Simulation summary

[LAK on r2SCAN geometries] glassy InGaZnO4, In atom (bonded to 5 O and 1 H; to 6 O without the defect; 1.92 Å from the defect) at an O vacancy holding one H (charge +1; as H on metal; the missing O was bonded to 1 In, 1 Ga and 2 Zn; nearest metals Zn at 2.1 Å, Ga at 2.1 Å, In at 2.1 Å, Zn at 2.3 Å and Zn at 3.3 Å) (remark: such values missed their lab check, which had only other elements; a learned potential made the glass; the sign means little, as η is near 1): quadrupole coupling C_Q of ¹¹⁵In = -127 MHz